Simulation summary

formula	space group	system	method	remark	result
MnNiF4	Cmmm	+2.25% biaxial strain in the (100) plane	DFT-PBEsol	-	maximum local spin moment 4.427 Bohr magnetons; total energy per atom referenced to zero strain 8.186 meV/atom; mean in-plane stress σ$_{∥}$ (positive = tensile) 5.313 GPa
TiSi	Cmmm	+3.38% shear strain between [010] and [001]	DFT-PBEsol	-	electronic DOS in a window of about ±0.2 eV centered on the Fermi energy 0.543 states/eV per atom; average electron speed at the Fermi level 4.396 10⁵ m/s; total energy per atom referenced to zero strain 0.264 meV/atom; τ 0.364 GPa
InSbSe$_{2}$Te	R3m, rhombohedral	-	PBE+D3(BJ)	-	electron effective mass 0.19 m0
B1 lanthanum arsenide	-	under an applied pressure of 1 GPa	DFT-PBE	doubtful	electronic DOS in a window of about ±0.2 eV centered on the Fermi energy 0.096 states/eV per atom
CdMg2ZnS3Se	Cm	-1.2% biaxial strain in the (001) plane	PBEsol+D3(BJ)	-	orientationally averaged effective hole mass (harmonic average) 0.479 m0; total energy per atom referenced to zero strain 1.185 meV/atom; mean in-plane stress σ$_{∥}$ (positive = tensile) -0.667 GPa
ordered SrTi$_{0.5}$Hf$_{0.5}$O$_{3}$	P4/mmm, tetragonal	under an applied pressure of 6 GPa	DFT-PBE	-	relative volume variation -3.353 %
strontium rhodium tantalum oxide Sr$_{4}$RhTaO$_{8}$	C2/m, monoclinic	applied [100]–[010] shear of +6.75%	DFT-PBEsol	-	total energy per atom referenced to zero strain 11.85 meV/atom; τ 4.030 GPa
iridium platinum oxide IrPtO$_{4}$	Cmmm, orthorhombic	-	LAK	-	electronic DOS in a window of about ±0.2 eV centered on the Fermi energy 0.606 states/eV per atom